Simulation summary

According to N12, As2La2Pt (P63/mmc, hexagonal) has a DOS near EF (about ±0.2 eV) of 0.194 states/eV per atom.

According to SevenNet-l3i5+D3(BJ) (machine-learned potential), LaPbO2Br (I4mm) has a bulk modulus B0 of 33 GPa.